Calculated properties

GGA-PBE run on WS2, free-standing 2D crystal finished: electron affinity = 3.89 eV
GGA-PBE run on tetragonal W2Nb (I4/mmm), neutral W antisite on the Nb site (W_{Nb}), 27-atom host supercell finished: mean outward shift of the defect site's first shell of neighbours = -0.017 Å, largest shift of a host atom = 0.018 Å
GGA-PBE run on orthorhombic VScSi4 (F222) finished: calculated band gap = 0.00 eV
GGA-PBE run on monoclinic PdPtGeSi (P2_1/m), Bi on the Ge site (Bi_{Ge}), substitution level 1/8 finished: lattice constant a = 5.790 Å, lattice constant b = 3.634 Å, lattice constant c = 6.262 Å, mean distance from the doped site to its 8 nearest neighbours = 2.872 Å, change in volume per atom = 2.789 %
GGA-PBEsol run on orthorhombic SnHfS4 (Imma) finished: calculated widest gap near the Fermi level = 0.347 eV, calculated gap between filled and empty levels = 0.347 eV
PBE+D4 run on γ-GaSe (R3m), sheet, 3 layers finished: electron affinity = 4.11 eV [observed: GaSe (phase not stated): electron affinity = 3.35 eV]
r²SCAN run on hexagonal RhRu9 (P-6m2), Pd on the Ru site (Pd_{Ru}) (site 4 of 5), Pd doping level: 2.78% finished: density of states within about 0.4 eV of the Fermi level = 0.880 states/eV per atom
HSEsol run on orthorhombic VNb3O8 (Immm) finished: calculated band gap = 0.00 eV
revPBE+D3(BJ) run on tetragonal CuAl (P4/mmm) finished: density of states within about 0.4 eV of the Fermi level = 0.277 states/eV per atom
DFT-LDA run on orthorhombic Sc3ZrB2C4 (Amm2) finished: density of states within about 0.4 eV of the Fermi level = 0.311 states/eV per atom
optB86b-vdW run on monoclinic AlIn3N4 (Pm), Ge on the Al site (Ge_{Al}), substitution level 1/4 (remark: doubtful: it includes the strain energy of another functional's geometry) finished: substitution energy = 2.88 eV
GGA-PBE run on Mn3Ge (P63/mmc), (0001) surface, 4.2 Å film finished: mean distance to the nearest neighbour = 2.478 Å, distance between the film's outermost nuclei = 2.667 Å, shortest distance between two atoms = 2.434 Å
revPBE run on θ-Al2O3 (C2/m), neutral F in an interstitial position (F_{i}), 30-atom host supercell finished: net spin moment of the cell = 1 μB, largest spin moment on one atom = 0.229 μB
GGA-PBEsol run on (11-20)-oriented CuPt-ordered GaInAs2 surface (R3m), 4.2 Å thick film finished: calculated smallest direct gap = 1.719 eV [observed: Ga0.5In0.5As (alloy, F-43m): band gap = 0.72 eV (polycrystal, 300 K, direct, n = 5e16 to 2.5e18 cm-3, photoconductivity)]
GGA-PBEsol run on trigonal ZnMnSe2 (P-3m1) finished: longitudinal speed of sound in a polycrystal = 3.931 km/s, transverse speed of sound in a polycrystal = 1.769 km/s, elastic Debye temperature = 223.9 K
PBE+D3(BJ) run on trigonal VS2 (P-3m1), free-standing 2D crystal, 2-layer-thick film finished: work function = 5.50 eV
GGA-PBE run on cubic SrTiO3 (Pm-3m), Ba substituting for Sr, 1 in 8 finished: lattice constant a = 3.950 Å, mean distance from the doped site to its 12 nearest neighbours = 2.830 Å, change in volume per atom = 0.883 %
r²SCAN run on (001)-oriented marcasite FeTe2 surface, 5.8 Å thick film (remark: doubtful) finished: work function = 4.87 eV
WC run on tetragonal Pb2SeS (P4/mmm) finished: volume = 27.7 Å³ per atom
GGA-PBE run on tetragonal ZnMgO2 (P-4m2), neutral Zn antisite on the Mg site (Zn_{Mg}), 32-atom simulation cell, with respect to the elemental phases (remark: doubtful: it includes the strain energy of another functional's geometry) finished: defect formation energy = 2.19 eV
DFT-LDA run on rhombohedral InSe (R3m), free-standing 2D crystal, 1-layer finished: hole mass (harmonic mean over directions) = 3.715 m_e
rev-vdW-DF2 run on hexagonal BN (P-6m2), free-standing 2D crystal, 4-layer-thick film finished: cleavage energy = 0.39 J/m²
GGA-PBEsol run on orthorhombic NbZr2Hf2C3N2 (Imm2) finished: energy of formation = -1.33 eV per atom
DFT-LDA run on (001)-oriented Ruddlesden-Popper SnBa2O4 surface, 19.8 Å thick film finished: surface energy = 0.63 J/m²